Computed values

Compound & Symmetry & Case & Theory & Thermopower S with 1e+18 carriers/cm³ at 600 K [μV/K] & Thermopower S with 1e+19 carriers/cm³ at 600 K [μV/K] & Thermopower S with 1e+20 carriers/cm³ at 600 K [μV/K] & Thermopower S with 1e+21 carriers/cm³ at 600 K [μV/K] \\
\hline
K2CuTaSe4 & Fddd & electrons & r2SCAN with spin–orbit coupling & -726 & -528 & -330 & -133 \\